- MnFeZrGe2 (space group I-4m2), +3% biaxial strain in the (110) plane, other dimensions held: DFT-r2SCAN net magnetization 1.08 μB per atom
- Ni<sub>4</sub>PtSr (space group P-6m2, hexagonal): DFT-r2SCAN net magnetization 0.43 μB per atom
- HoNaO<sub>2</sub> (space group C2/m, monoclinic), P2/m order with 50% unlike pairs: DFT-r2SCAN net magnetization 1.00 μB per atom
- Ca2Co3Cd (space group R-3m), spins 120° order: DFT-PBEsol net magnetization 0.00 μB per atom
- Ni<sub>2</sub>PtCo<sub>3</sub> (space group P2/m, monoclinic): LDA (VWN) net magnetization 1.12 μB per atom
- Co2Ir2CuRu2 (space group Pm): DFT-r2SCAN net magnetization 0.65 μB per atom
- IrLaSbO<sub>6</sub> (space group P312, trigonal): MS1 net magnetization 0.11 μB per atom
- Cu3Au-type Mn<sub>3</sub>Ge, +0.8% biaxial strain in the (111) plane: DFT-r2SCAN net magnetization 2.36 μB per atom; vs experiment: unstrained Mn3Ge (D0_22, I4/mmm): saturation moment per atom = 0.23 μB (298 K, composition Mn3.4Ge)